First-principles data

formula  space group  theory  enthalpy of formation [eV per atom]  lab value
AgTa4S8  P63mc  DFT (r2SCAN)  -1.1  -
Er2Pd6Be  Fm-3m  DFT (r2SCAN)  -1.0  -
ZnGa3ON3  P1  r2SCAN+rVV10  -0.9  -
Ru2TaSi  Fm-3m  DFT (r2SCAN)  -0.5  -
GdCuMg2Mo6O16  P3m1  r2SCAN+U  -2.2  -
NiSi  P6/mmm  DFT (r2SCAN)  -0.4  NiSi (Pnma): formation enthalpy = -20.6 kcal/mol (298 K)
PbIr2S4  Fd-3m  DFT (r2SCAN)  -0.4  -
La3Fe2Sb6  P2/c  DFT (r2SCAN)  -0.8  -
NaCa15Ir8Ta8O48  P1  DFT (r2SCAN)  -2.6  -
Co3Ru  P63/mmc  DFT (r2SCAN)  0.2  -
NaBiS2  C2/m  r2SCAN+rVV10  -0.9  -
Fe4AlSi  P3m1  DFT (r2SCAN)  -0.2  -
Ba6P2S3  P-3m1  r2SCAN+rVV10  -1.8  -
SrAl2Te4  I422  r2SCAN+rVV10  -1.0  -
NaMg2GaTe4  I-42m  r2SCAN+rVV10  -0.8  -
SrLa2Te4  I-42d  r2SCAN+rVV10  -1.9  -
Si4P2S5  P42/mcm  DFT (r2SCAN)  -0.6  -
CuInSiS4  Cmcm  r2SCAN+rVV10  -0.6  -
LaBiMg6O9  P-1  DFT (r2SCAN)  -2.8  -
Bi2O3  P213  DFT (r2SCAN)  -1.2  Bi2O3 (P21/c): formation enthalpy = -573.9 kJ/mol
Cs2LiAgTe2  P-4m2  HSE06+D3  -1.0  -
TiNb(PO4)3  R3c  hybrid DFT (HSE06)  -2.6  -
ScRu2  Fd-3m  DFT (r2SCAN)  -0.4  -
NiCu4Zn  Pmma  DFT (r2SCAN)  -0.1  -